Calculated properties

Q: What does r2SCAN+U give for W(AsO3)(AsO4) [P-3]?
A: The net magnetic moment is 0.00 μB/atom.

Task: estimate the r²SCAN result for a neutral oxygen-site vacancy in BiW2O6 [C2/c].
Answer: change of the net moment by a vacancy 0.00 μB